According to rev-vdW-DF2, COS adsorbed on the bare (110) facet of Mo (coverage 0.89 per nm², intact) (remark: partly dissociated, with a bond stretched by over 18%; at best metastable, as a reacted form is lower in r2SCAN+rVV10) has a shortest C(adsorbate)-Mo(surface) bond length of 2.11 Å.